{"compound": "cubic yttrium oxide", "space_group": "Ia-3, #206", "system": "complex formed by a Ge-for-Y substitution and a missing Y atom (GeY–VY), charge state -2, on the Y site with 6 O neighbors at 2.28 Å and the Y site with 6 O neighbors at 2.25–2.33 Å", "method": "r2SCAN meta-GGA", "remark": "such values missed their lab check", "initial-state chemical shift of the oxygen 1s binding energy for one atom 1.5 Å from the centre of the defect, referenced to the perfect lattice [eV]": 0.20, "initial-state chemical shift of the oxygen 1s binding energy for one atom 1.6 Å from the centre of the defect, referenced to the perfect lattice [eV]": 0.10, "initial-state chemical shift of the oxygen 1s binding energy for one atom 2.8 Å from the centre of the defect, referenced to the perfect lattice [eV]": 0.45, "initial-state chemical shift of the oxygen 1s binding energy for one atom 3.0 Å from the centre of the defect, referenced to the perfect lattice [eV]": -1.05, "initial-state chemical shift of the oxygen 1s binding energy for one atom 3.1 Å from the centre of the defect, referenced to the perfect lattice [eV]": -1.23, "initial-state chemical shift of the oxygen 1s binding energy for one atom 3.4 Å from the centre of the defect, referenced to the perfect lattice [eV]": -0.96}
{"compound": "clean strained-Si (001) surface (2×1, −3.0% in-plane strain)", "system": "neutral Al atom on Si's site, A = 2.22 nm² per surface cell", "method": "rev-vdW-DF2//r2SCAN+rVV10", "remark": "r2SCAN+rVV10 missed its lab check; includes a rearrangement of the surface; may include the trapping of the dopant's carrier", "energy of the atom in the second layer relative to the ninth layer [eV]": -0.45, "E(layer 3, under a dimer row) − E(layer 9) [eV]": -0.55, "segregation energy to the 4th atomic layer from the 9th, under a dimer row (negative = energetically favored) [eV]": -0.06}